Computed values

Ni4Al3Ge [R3]; r2SCAN meta-GGA; Fermi-level DOS projected onto Ni 3d orbitals (per eV per Ni atom) 0.27; Fermi-level DOS projected onto Al 3p orbitals (per eV per Al atom) 0.16; Fermi-level DOS projected onto Ge 4s orbitals (per eV per Ge atom) 0.027; Fermi-level DOS projected onto Ge 4p orbitals (per eV per Ge atom) 0.16
NaGeNbO5 [C2/c]; r²SCAN+SOC; spin-orbit-induced spin splitting in the valence band 0.00 meV; valence-band spin-splitting constant 0.00 eV Å; spin-orbit-induced spin splitting in the conduction band 0.00 meV; conduction-band spin-splitting coefficient α 0.00 eV Å
Ta3NiC [Cmcm]; r2SCAN meta-GGA; Fermi-level DOS projected onto Ta 5d orbitals (per eV per Ta atom) 0.78; Fermi-level DOS projected onto Ni 3d orbitals (per eV per Ni atom) 0.78; Fermi-level DOS projected onto C 2p orbitals (per eV per C atom) 0.068
CoThI [P-3m1]; r²SCAN+rVV10; 5p orbital population per I atom (occupied states) 5.2; centroid of the occupied I 5p PDOS (EF = 0) -3.78 eV
Np2H2I3Cl [P3m1]; r²SCAN+rVV10; mean Np Bader volume 20.6 Å^3; mean H Bader volume 7.8 Å^3; mean I Bader volume 41.3 Å^3; mean Cl Bader volume 30.0 Å^3
MgTaF6 [P-1]; r2SCAN meta-GGA; single-crystal elastic constant C24 22.5 GPa; single-crystal elastic constant C25 -1.3 GPa; single-crystal elastic constant C26 -1.7 GPa; single-crystal elastic constant C34 2.4 GPa; single-crystal elastic constant C35 -11.8 GPa; single-crystal elastic constant C36 4.2 GPa
Na4Tl3InO8 [R-3m]; r2SCAN meta-GGA; ab-plane hole mass 2.5 mₑ; c-axis hole mass mh,c 18 mₑ
Ga2AlAsTe3 [Cm]; r²SCAN+rVV10 shifted to the HSE06 gap; refractive index nb at 589 nm 3.32; refractive index n at 34° from [100] (λ = 589 nm) 3.70; refractive index at 589 nm at 43° to the c axis 3.76